Calculated properties

## Cs2TaOI5 (No. 107)
DFT-LDA results
electron effective mass m*: 0.57 m0

## Ge3Te4 (No. 166)
rev-vdW-DF2 results
mean atomic volume: 27.7 Å3/atom

## ScSb3Se4Te2, freestanding sheet, uniaxial strain ε_yy = +2%, y in-plane and ⊥ shortest lattice vector
DFT-LDA results
hole conductivity effective mass (directional harmonic mean): 0.606 m0

## Sc4CuZnGa2 (No. 166)
PET-OMat-S (machine-learned potential) results
compression modulus: 81 GPa

## C3H6N10O3 (No. 1), under an applied pressure of 4 GPa
DD-r2SCANH results
computed electronic band gap: 2.99 eV

## BaYCu2Sn2 (No. 164)
PET-MAD-S 1.6 (machine-learned potential) results
formation enthalpy: -0.59 eV/atom

## Fe12Mn3Ni (No. 221)
HSE results
computed electronic band gap: 0.00 eV

## BaP2HfO6 (No. 166), at the lattice parameters of BaB2HfO6
r²SCAN results
ν_VRH: 0.344
speed of sound (longitudinal, polycrystalline): 5.403 km s⁻¹
polycrystalline shear wave velocity: 2.636 km s⁻¹
elastic Debye temperature θ_D: 375.6 K

## C3H20Cl2N2O5Pt (No. 2)
DD-r2SCANH results
computed electronic band gap: 5.78 eV

## In2Al4As5Sb (No. 156), -0.5% (0001) biaxial strain
HSE results
mean atomic volume: 25.5 Å3/atom

## AgY3As2Te2 (No. 115)
PET-MAD-S 1.6 (machine-learned potential) results
remark: without LO-TO splitting
highest phonon wavenumber at q = 0 (without LO–TO splitting): 243 cm^-1

## TaNbVWTe8 (No. 8), +4.5% (100) biaxial strain
HSE results
electronic density of states near the Fermi level (within about 0.4 eV): 0.294 states/eV per atom
spin polarization P close to the Fermi level: -5.93 %
maximum site-projected spin moment: 2.102 Bohr magnetons